Calculated properties

r2SCAN meta-GGA run on a-InGaZnO₄ (cooling rate 3 K/ps), O atom (of a hydroxyl; neighbours In at 2.17 Å (which has 6 O), In at 2.18 Å (6 O), In at 2.37 Å (4 O); H at 0.990 Å; 0.99 Å from the defect) at interstitial H (charge -1; as a hydroxyl; nearest metals Zn at 2.2 Å, In at 2.6 Å, Ga at 2.6 Å, In at 2.7 Å and In at 2.8 Å) (remark: such values missed their lab check; a learned potential made the glass; metals trap two of the electrons, and in HSE06 such forms are almost never as stable as charge +1; includes a lasting rearrangement of the glass) finished: nuclear quadrupole coupling constant C_Q of ¹⁷O = -5.11 MHz, η (EFG) = 0.79